DFT results

Task: estimate the PBEsol result for a (100)-oriented surface of triclinic copper tungstate (13.9 Å film) (remark: not the ground state; doubtful).
Answer: work function 5.37 eV

Task: estimate the r2SCAN result for a (110)-oriented surface of Rh4Al (space group I4/m) (8.4 Å film).
Answer: work function 4.77 eV

Task: estimate the HSE06 result for a (110)-oriented surface of Ir2PtNiAl4 (space group P4mm) (6.2 Å film).
Answer: work function 4.97 eV

Task: estimate the HISS result for a slab cut parallel to the (100) plane of ordered In0.25Ga0.75 (about 8 Å thick ({110} on the underlying tetragonal axes), with Zn for the outermost Ga).
Answer: work function 4.35 eV

Q: What does r2SCAN give for a (10-10)-oriented surface of PdNiSn (space group P-62m) (6.1 Å film)?
A: The work function is 4.61 eV.

Task: estimate the vdW-DF-cx result for a slab cut parallel to the (001) plane of SrMgZn (about 8 Å thick (on the ordered crystal's own axes)).
Answer: work function 0.81 eV

Task: estimate the r2SCAN result for a (100)-oriented surface of MgPtIn4 (space group I4/mcm) (10.3 Å film).
Answer: work function 4.04 eV

Task: estimate the PBEsol result for a (001)-oriented surface of MgCu4P2 (space group P42/mnm) (5.6 Å film).
Answer: work function 4.99 eV

Q: What does r2SCAN give for a (001)-oriented surface of Pt2Au3Ag2 (space group C2/m) (17.0 Å film)?
A: The work function is 4.82 eV.

Q: What does HSE12s give for a (101)-oriented surface of Fe2PtPdNi2 (space group P4/mmm) (10.2 Å film) (remark: doubtful: the run may have ended in a false, metastable or unconverged electronic or spin state)?
A: The work function is 4.37 eV.

Task: estimate the PBEsol result for the (110) surface of WN (space group Pm-3m) (9.6 Å film).
Answer: work function 3.70 eV
Experimentally, WN (phase not stated) has a work function of 5 eV.

Task: estimate the HSE06 result for a slab cut parallel to the (10-10) plane of Nb6CN2 (about 9 Å thick (on the ordered crystal's own axes), with Ti for the outermost Nb).
Answer: work function 2.91 eV

Task: estimate the r2SCAN+rVV10 result for a (001)-oriented surface of Y4RhNi (space group C2/c) (5.0 Å film).
Answer: work function 2.96 eV

Q: What does PBEsol give for Zn substituting for Al in a sheet of AlCl3 (1 in 8)?
A: The work function is 7.71 eV.

Task: estimate the r2SCAN+SOC result for a (100)-oriented surface of ZrNi2Al5 (space group I4/mmm) (8.0 Å film).
Answer: work function 4.43 eV

Q: What does BEEF-vdW give for a (100)-oriented surface of ZrTi4Ir (space group C2/m) (4.0 Å film)?
A: The work function is 3.84 eV.

Task: estimate the PBEsol result for a (100) film of MnCoSn4 (about 10 Å thick, with Al for the outermost Sn).
Answer: work function 4.08 eV

Q: What does HSEsol give for the (110) surface of Pt2Ni3 (space group I4/mmm) (3.8 Å film) (remark: doubtful: the cells may be in different spin or electronic states, so their differences needn't come from the stated change)?
A: The work function is 5.19 eV.

Q: What does r2SCAN+rVV10 give for a (10-10)-oriented surface of Hf2Mn3Ga (space group P63/mmc) (12.7 Å film)?
A: The work function is 4.29 eV.

Q: What does PBEsol give for a (110)-oriented surface of TiV2Ir (space group Ama2) (7.8 Å film)?
A: The work function is 4.14 eV.

Task: estimate the r2SCAN+SOC result for arsenic incorporated on the phosphorus sublattice (AsP) in a sheet of AgP2F12 (1 in 6).
Answer: work function 9.82 eV

Task: estimate the PBEsol result for a (010)-oriented surface of MnFe5Al6 (space group Cmmm) (6.1 Å film).
Answer: work function 4.78 eV

Task: estimate the PBEsol result for a (110)-oriented surface of TiMnRh2 (space group P4/mmm) (8.7 Å film).
Answer: work function 4.63 eV

Q: What does PBEsol give for a (100) film of Ru5Rh (about 12 Å thick ({10-11} on the underlying hexagonal axes))?
A: The work function is 5.19 eV.